Formula	Symmetry	Case	Functional	Remark	Result	experiment
As2Se3	C2/m	sheet, 1 layer	PBE+rVV10L	-	computed smallest valence-to-conduction band gap at the same k-point 0.911 eV	bulk As2Se3 (phase not stated): smallest direct gap 2.2 eV (single crystal, optical absorption and photoconduction)
Al2S3	#167	-	r²SCAN	doubtful: it includes the strain energy of another functional's geometry	formation energy -1.22 eV/atom	Al2S3 (P61): formation enthalpy -724 kJ/mol (single crystal, 298 K)
Li2VBiO6	R3	-	revPBE	-	average volume per atom 12.1 Å³/atom	-
Cd3Se2S	#36	-	GLLB-SC	-	directionally averaged hole effective mass (harmonic mean) 0.311 mₑ	-
monoclinic CsHSO4	-	-	HSE06@PBE	-	computed largest eigenvalue gap in the neighborhood of the Fermi level 7.185 eV; computed HOMO-LUMO gap 7.185 eV	-
Pt	-	neutral Pt_i center, 27-atom cell, from the pure elements	EAM (force field)	-	E_f 5.72 eV	-
Mo2WO9	#164	-	PET-OMAD-S (machine-learned potential)	-	K0 221 GPa	-
ordered Ga0.5In0.5P	#12	As_P center, 1 in 18	GGA-PBE	-	mean density of states in a window of roughly ±0.4 eV centred on EF 0.466 states/eV per atom	-
In3PAsSb	Imm2	(100) surface, 8.7 Å film	r²SCAN+rVV10	-	surface energy 0.64 J/m²	-
HgZnSSe	#25	P_Se center, 1 in 8	GGA-PBEsol	-	lattice parameter a 3.983 Å; unit-cell parameter b 4.042 Å; unit-cell parameter c 5.822 Å; mean distance between the dopant and its 4 nearest neighbours 2.370 Å; relative change in mean atomic volume -1.019 %	-
ScAgP2S6	#163	Ca_Sc center, 1 in 4	r²SCAN+D3(BJ)	-	largest local magnetic moment (spin contribution) 0.200 μ_B	-
NaGeI3	#11	2D form, 2 layers	PBE+D3(BJ)	-	electron affinity χ 3.33 eV	-